Compound; System; Functional; Remark; Result
amorphous SiO2 bearing 1.4 free OH groups per nm²; ligand transfer O* + Hacac → O-H* + acac*, which hands acac to a top Si atom (originally bonded to 4 O), periodic surface cell, 1.45 nm² in area; r2SCAN+rVV10; "not checked against measurements; a higher saddle may lie on the way; a lower path may exist; one patch of a glass that a learned potential made; the barrier may be largely the molecule's release from another site; the site is in a strained three-membered ring; the surface is metastable, as it has a lower form"; "activation barrier (from the adsorbed state) 1.74 eV; transition-state energy (relative to the separated reactants) 0.08 eV; reverse barrier 1.30 eV"
otherwise H-saturated Si(001)(2×1) containing rebonded SB steps; reaction Si4H10(g) → Si2H5* + Si2H5* (dissociative adsorption) at two neighbouring rebonded atoms at a step's foot (bare Si and bare Si), slab model with a 4.73 nm² lateral cell; RPBE//r2SCAN+rVV10; "r2SCAN+rVV10 missed its lab check on barriers; a barrierless path may exist; a lower path may exist"; "activation barrier (from the adsorbed state) 0.31 eV; transition-state energy (relative to the separated reactants) 0.51 eV; reverse barrier 2.12 eV; overall barrier (largest rise from any state to a later one) 0.51 eV"